First-principles data

MACE-MPA-0+D3(BJ) (machine-learned potential) run on TiSiC2 (P3m1), +3% biaxial strain in the (0001) plane finished: strain-induced change in total energy = 23.84 meV/atom, mean biaxial stress (tension positive) = 10.28 GPa
PBEsol run on HfS3, sheet, +2.4% biaxial strain in its plane finished: strain-induced change in total energy = 10.06 meV/atom, average in-plane stress σ2D (+ tensile, − compressive) = 2.970 N/m
LDA run on Ga2PSb (P-4m2), +1.5% biaxial strain in the (001) plane finished: strain-induced change in total energy = 3.593 meV/atom, mean biaxial stress (tension positive) = 1.612 GPa
PBE run on SnSi4C5 (I-4m2), +1.5% biaxial strain in the (100) plane finished: strain-induced change in total energy = 7.410 meV/atom, mean biaxial stress (tension positive) = 6.802 GPa
MACE-MPA-0 (machine-learned potential) run on Al2AsP (P-4m2), -1.5% uniaxial strain along [110], other dimensions held finished: strain-induced change in total energy = 1.913 meV/atom, uniaxial stress (tension positive) = -1.868 GPa
PET-OMAD-S (machine-learned potential) run on BiSbSeTe2, 2D sheet, +1.5% biaxial strain in its plane finished: strain-induced change in total energy = 2.771 meV/atom, average in-plane stress σ2D (+ tensile, − compressive) = 0.946 N/m
PBEsol run on Ge3Si3N8 (Pm), -1.5% biaxial strain in the (001) plane finished: strain-induced change in total energy = 6.514 meV/atom, mean biaxial stress (tension positive) = -6.128 GPa
PBE run on Fe3Co2Ni (P2/m), +2% biaxial strain in the (100) plane (remark: doubtful) finished: strain-induced change in total energy = 8.475 meV/atom
PET-OMat-S (machine-learned potential) run on rutile NiF2 (P42/mnm), +2.4% biaxial strain in the (001) plane finished: strain-induced change in total energy = 6.755 meV/atom, mean biaxial stress (tension positive) = 3.767 GPa
PBE run on In3PAs2 (P3m1), +3% biaxial strain in the (0001) plane, other dimensions held finished: strain-induced change in total energy = 17.56 meV/atom, mean biaxial stress (tension positive) = 3.321 GPa
PBE run on Y2CdZrO6 (P2_1/c), +1.5% uniaxial strain along [100] finished: strain-induced change in total energy = 0.224 meV/atom, uniaxial stress (tension positive) = 0.536 GPa
GFN1-xTB (tight binding) run on SiGe (R-3m), +1.5% uniaxial strain along [0001], other dimensions held finished: strain-induced change in total energy = 2.207 meV/atom, uniaxial stress (tension positive) = 1.981 GPa